trigonal ordered Ba0.5Sr0.5ZnSi0.5Sn0.5(11-20) (space group P3m1), 4.4 Å slab
functional: PBEsol
electron affinity χ: 2.76 eV

CaPt7Sb2P2 (space group I4/mmm)
functional: HSE06
remark: doubtful: the average over energy may be far from the value at the Fermi level itself, and can even change the other way
density of states within about 0.4 eV of the Fermi energy: 0.301 states/eV per atom

L12 trinickel aluminide, point defect Mg_Ni, 1 in every 24 substituted
functional: LDA
remark: doubtful: it includes the strain energy of another functional's geometry
substitution energy: 0.50 eV

YHBrI (space group P-3m1), sheet, 2 layers
functional: r2SCAN+rVV10
cleavage energy: 0.23 J/m²

tetragonal UNa4O5 (space group I4/m), point defect V_Na⁰, 40-atom supercell
functional: PBEsol
remark: doubtful: the moment doesn't fit the electron count, so bands are partly filled on this k-mesh
M_tot per cell: 0.526 μ_B
maximum site-projected spin moment: 0.049 μ_B

LiNbO3-type ZnSnO3 (space group R3c), Te substituting for Sn, 1 in 8
functional: LDA
remark: doubtful: it includes the strain energy of another functional's geometry
substitution energy: 2.82 eV

tetragonal Pt4BaB4 (space group I4/m), point defect C_B, 1 in every 12 substituted
functional: rev-vdW-DF2
remark: doubtful: it includes the strain energy of another functional's geometry
substitution energy: 2.33 eV

orthorhombic MgCaS2(001) (space group Cmcm), 16.4 Å slab
functional: PBEsol
valence band maximum below the vacuum level: 5.11 eV